Computed values

crystal & case & functional & remark & thermodynamic energy threshold E_thr at 0 K [eV] \\
\hline
gas-phase ion-pair formation e⁻ + In(dmp) → In⁻ + dmp⁺ (rearranged) + e⁻ & dmp: 3-dimethylaminopropyl & ωB97M-V//ωB97X-D3(BJ) & not checked against measurements; an atom's spin-orbit lowering may be too small & 7.16 \\
the gas-phase dissociative ionization e⁻ + SnCl3(NSi2H6) → SnCl2(NSi2H6)⁺ + Cl + 2 e⁻ & - & r2SCAN-D4//ωB97X-D3(BJ) & not checked against measurements & 11.54 \\
gas-phase dissociative ionization e⁻ + MoCl3(OiPr) → MoCl3⁺ + OiPr + 2 e⁻ & - & ωB97M-V//ωB97X-D3(BJ) & not checked against measurements & 12.45 \\
VCl2(NCO)⁺ formation from gas-phase VCl3(NCO) (e⁻ + VCl3(NCO) → VCl2(NCO)⁺ + Cl + 2e⁻) & - & B2GP-PLYP-D3(BJ)//ωB97X-D3(BJ) & not checked against measurements & 11.97 \\
the gas-phase dissociative ionization e⁻ + EtOH → C2H5 + OH⁺ + 2 e⁻ & parent molecule: ethanol & ωB97M-V//ωB97X-D3(BJ) & - & 16.94 \\
the gas-phase dissociative electron attachment e⁻ + GaH2(NiPr2) → GaH2⁻ + NiPr2 & - & PBE0-D3(BJ)//ωB97X-D3(BJ) & not checked against measurements & 2.11 \\
gas-phase Ni(CO)2⁺ production via e⁻ + Ni(C2H4)(CO)2 → Ni(CO)2⁺ + C2H4 + 2e⁻ & - & PBE0-D3(BJ)//ωB97X-D3(BJ) & not checked against measurements; the double hybrid and the other functionals disagree & 8.96 \\
the gas-phase ion-pair formation e⁻ + InH3(PMe3) → InH3⁻ + PMe3⁺ + e⁻ & - & CCSD(T)//ωB97X-D3(BJ) & not checked against measurements & 8.16 \\
electron-impact ion-pair formation from gas-phase NbH5 giving rearranged NbH4⁺ and H⁻ & - & ωB97M-V//ωB97X-D3(BJ) & not checked against measurements & 9.26 \\
the gas-phase ion-pair formation e⁻ + SnH3Et → SnH3⁻ + C2H5⁺ + e⁻ & - & ωB97M-V//ωB97X-D3(BJ) & not checked against measurements & 8.86 \\
the gas-phase dissociative electron attachment e⁻ + Ti(NHMe)(OMe)3 → Ti(NHMe)(OMe)2 + OCH3⁻ & - & PBE0-D3(BJ)//ωB97X-D3(BJ) & not checked against measurements & 2.52 \\
gas-phase dissociative ionization e⁻ + SiF2(OtBu) → SiF(OtBu) + F⁺ + 2 e⁻ & - & ωB97M-V//ωB97X-D3(BJ) & not checked against measurements & 21.75 \\
gas-phase dissociative ionization e⁻ + c-C5HF7 → C5HF6⁺ (SMILES F[C]1C(F)=CC(F)(F)C1(F)F) + F + 2 e⁻ & parent molecule: 1,3,3,4,4,5,5-heptafluorocyclopentene & PBE0-D3(BJ)//ωB97X-D3(BJ) & - & 13.18 \\
the gas-phase dissociative electron attachment e⁻ + Ru(dmbd) → Ru⁻ + dmbd & dmbd: 2,3-dimethylbutadiene & CCSD(T)//ωB97X-D3(BJ) & not checked against measurements; some of this molecule's thresholds have a large triples correction; an atom's spin-orbit lowering may be too small & 1.54 \\
dipolar dissociation (DD) channel e⁻ + WCl(NH2) → [NH2]⁻ + [WCl]⁺ + e⁻ (gas phase) & - & ωB97M-V//ωB97X-D3(BJ) & not checked against measurements; a ground state's spin is unsure & 11.43 \\
RhO⁺ formation from gas-phase Rh(O)H (e⁻ + Rh(O)H → RhO⁺ + H + 2e⁻) & - & PBE0-D3(BJ)//ωB97X-D3(BJ) & not checked against measurements & 11.18 \\